DFT results

InGa4AsSb4 (#8)
functional: PET-MAD-S 1.6 (machine-learned potential)
volume: 28.7 Å³ per atom

AgInSn (#10)
functional: optPBE-vdW
remark: doubtful: it includes the strain energy of another functional's geometry
formation energy: 0.05 eV per atom

KTaO3 (KTO) (#148), (11-20) surface, 10.9-Å-thick slab
functional: HSE06 hybrid DFT
calculated band gap: 6.01 eV
observed: bulk KTaO3 (perovskite, Pm-3m): band gap = 3.5 eV (approximate)

Cr3C (Pnma), (010) surface, 13.2 Å film
functional: HSE06 hybrid DFT
remark: doubtful: it includes the strain energy of another functional's geometry
surface energy: 3.72 J/m²

Zr2Fe2In (#127), Na-for-Zr substitution, substitution level 1/12
functional: PBEsol+DMFT
largest lasting moment of a d shell in the paramagnet: 1.580 μB
largest instantaneous moment of a d shell: 2.209 μB

In5AlSb6 (#115), As-for-Sb substitution (site 2 of 3), substitution level 1/24
functional: HSE06 hybrid DFT
substitution energy: -0.20 eV

Ba2IrAuGe (P4/nmm), (110) surface, 6.5 Å film
functional: HSE06 hybrid DFT
calculated band gap: 0.00 eV

Ga8P3As3Sb2 (Amm2), neutral Ga vacancy (next to 4 P), 32-atom cell
functional: MS1
calculated widest gap near the Fermi level: 0.594 eV
calculated gap between filled and empty levels: 0.000 eV

Y2NiAl8 (#123), neutral vacant Al site (site 3 of 3), calculated in a cell of 33 atoms
functional: GGA-PBEsol
density of states within about 0.4 eV of the Fermi level: 0.318 states/eV per atom

Ca2MnI6 (R-3)
functional: DFT-LDA
remark: doubtful: it includes the strain energy of another functional's geometry
formation energy: -1.46 eV per atom

Cr5Ge3C (#193)
functional: MACE-MPA-0 (machine-learned potential)
formation energy: -0.06 eV per atom

Na2CuAs (Cmcm), neutral Na vacancy, 32-atom cell, from the pure elements
functional: HSE06 hybrid DFT
remark: doubtful: it includes the strain energy of another functional's geometry
formation energy: 1.94 eV